First-principles data

According to HSE06 hybrid DFT, Zn$_{2}$S (Pa$\bar{3}$, #205) has a total magnetic moment per atom of 0.00 Bohr magnetons per atom.